Q: What does r²SCAN, for one domain at 0 K give for cristobalite-type BPO4 (I-4)?
A: The size of the longitudinal piezoelectric coefficient d along c is 0.0 pC/N.

Task: estimate the r²SCAN, for one domain at 0 K result for trigonal NaVTeO₆ (P3, trigonal).
Answer: size of the longitudinal piezoelectric coefficient d along c 0.3 pC/N